Computed values

Q: What does a mean-field microkinetic model on optB88-vdW//rev-vdW-DF2 (worse than guessing on published processes) give for thermal Ru ALD on Ru(0001) with Ru(MeCp)2 as precursor and N$_2$O as the subsequent co-reactant (doses: 10 Pa for 2 s then 100 Pa for 10 s, with 5 s purges) (remark: this model missed its lab check; the model has no sink for the precursor's carbon, so any that stays limits growth; self-limited growth)?
A: The net per-cycle Ru growth at 400 °C is 1.7 atoms/nm².

Task: estimate the a mean-field microkinetic model on r2SCAN+rVV10//rev-vdW-DF2 (worse than guessing on published processes) result for thermal ALD of RuSi on Ru/Si-terminated CsCl-type RuSi(110) from [RuCl2(CO)3]2, then SiH2Cl2 (doses: 10 Pa for 2 s then 100 Pa for 10 s, with 5 s purges) (remark: this model missed its lab check; growth from the precursor alone may be false; the model has no sink for the precursor's carbon, so any that stays limits growth; some by-products' volatility is assumed; unlimited, CVD-like growth from an endless supply of gas, off the film's composition; the amount may depend on the film's assumed reach; the outcome rests on a by-product's vapour pressure, which is very unsure).
Answer: net per-cycle Ru growth at 400 °C 52 atoms/nm² and net per-cycle Si growth at 400 °C 78 atoms/nm²